Simulation summary

Crystal; Space group; System; Theory; Remark; Result
otherwise H-covered Si(001)-2×1; -; "reaction SiH2Cl* + H* → SiH2* + HCl(g) (elimination from an adsorbed fragment; the group's Cl leaves with the other site's H, and its Si atom bonds to that site) at neighbouring atoms of two dimers in one row (Si-SiH2Cl and Si-H), 2.36 nm² cell"; transition-state theory on HSE06-D3(BJ)//r2SCAN+rVV10; not checked against measurements; "log10[k(400 °C)/s⁻¹], starting from the first state of the path -8.0; log10[k(600 °C)/s⁻¹], starting from the first state of the path -3.1; log10[k(800 °C)/s⁻¹], starting from the first state of the path 0.0; log10[k(1000 °C)/s⁻¹], starting from the first state of the path 2.1"
amorphous In-Ga-Zn oxide (In:Ga:Zn = 3:1:1); -; "Zn atom (bonded to 4 O; 2.50 Å from the defect) at an O vacancy holding two H (charge 0; as two H on metals; the missing O was bonded to 3 In and 1 Ga; nearest metals Ga at 1.8 Å, In at 2.3 Å, In at 2.7 Å, In at 2.7 Å and In at 3.4 Å)"; DFT (r2SCAN); "such values missed their lab check; a learned potential made the glass"; "⁶⁷Zn quadrupolar coupling constant C_Q -27.0 MHz; quadrupolar asymmetry parameter η_Q 0.41"
rupture of the Si–N linkage upon OH⁻ attack on Si(NH2)2F–NHSiH3 (a molecular model of silicon nitride) in aqueous media; -; 4 further explicit waters, etchant at 1 mol/L, an alternative to the lowest path found, associative path; ωB97M-V/SMD//B3LYP-D4; "this method missed its lab check; ωB97M-V's Si-N barriers are far below those from measured etch rates"; maximum Gibbs energy rise from the reactants or any minimum to a later transition state at 25 °C 52.9 kJ/mol
non-crystalline In–Ga–Zn oxide with [In]:[Ga]:[Zn] = 2:2:1; -; In atom (bonded to 5 O at 2.08 to 2.28 Å), defect-free, quenched sample 2; HSE06 on r2SCAN geometries; "such values missed their lab check, which had only other elements; a learned potential made the glass"; ¹¹⁵In C_Q -197 MHz
(2×1)-reconstructed Si0.5Ge0.5(100) surface with every dimer atom capped by a single Cl, after adsorbing 19.6 × 10¹⁴ O atoms/cm²; -; removal of one surface atom as GeO(g), 1.23 nm² cell; r2SCAN+rVV10; "not checked against measurements; a rebuilt layer, which a real surface needn't reach; an upper bound; one random arrangement of the alloy"; ΔE_removal at the most favorable site found, with any ligands drawn from the surface 2.84 eV
HfF4 (amorphous); -; reaction Hf* + 4 F* + CH4(g) → Hf vacancy + HfF3(CH3)(g) + HF(g) at a top Hf atom (originally bonded to 6 F), 1.39 nm² cell; RPBE//r2SCAN+rVV10; "r2SCAN+rVV10 missed its lab check on which materials etch; one site of one small amorphous model"; overall reaction energy per removed atom 2.91 eV
one Ga atom on free-standing pristine monolayer h-BN; -; -; HSE06+rVV10 on r2SCAN+rVV10 geometries; the same calculation in r2SCAN+rVV10 missed its lab check; "binding energy at the most stable site, relative to the free atom (positive = bound) 0.31 eV; penetration transition-state energy vs. free atom 7.14 eV"
InGaZnO4 (amorphous, quench rate = 3 K/ps); -; Zn atom (bonded to 6 O at 2.04 to 2.46 Å), defect-free, quenched sample 8; r2SCAN with semicore states; "such values missed their lab check; a learned potential made the glass"; ⁶⁷Zn quadrupolar coupling constant C_Q -12.8 MHz
isolated system of one neutral manganese atom and one neutral germanium atom; -; lowest electronic state found, relative to the separate atoms; scalar-relativistic PBE0; not checked against measurements; "interaction potential at an internuclear distance of 2 Å -0.870 eV; interaction potential at an internuclear distance of 2.2 Å -1.644 eV"
alpha-quartz SiO2; -; hydrogen–carbon defect pair (H_i–C_O), charge 0, spin 1/2, about C1 symmetry, nucleus: Si with 3 O at 1.61 to 1.62 Å and 1 C at 1.80 Å, 1.8 Å from the atom with the most spin, mean of 2 alike; r2SCAN on HSE06 geometries; -; N↑ − N↓ in the atom's Voronoi cell 0.016 electrons
reaction Ru(dmbd)(CO)3* + O* → Ru(CH3C(CH)C(CH2)CH3)(CO)3* + OH* on Ru(10-15); -; dmbd: 2,3-dimethylbutadiene; r2SCAN+rVV10//rev-vdW-DF2; "the same calculation in rev-vdW-DF2 missed its lab check; only an estimate, as no saddle converged"; activation energy E_a (reference: reactants adsorbed separately) 1.57 eV
V3B4; Immm; (001) top surface, current along [100], single crystal with fully diffuse surfaces; r2SCAN + a Boltzmann size-effect model; "not checked against measurements; its bulk resistivity comes from a calculation that missed its lab check"; "thin-film resistivity at 295 K and 5 nm thickness 14.4 μΩ·cm; thin-film resistivity at 295 K and 10 nm thickness 11.6 μΩ·cm; thin-film resistivity at 295 K and 20 nm thickness 10.1 μΩ·cm"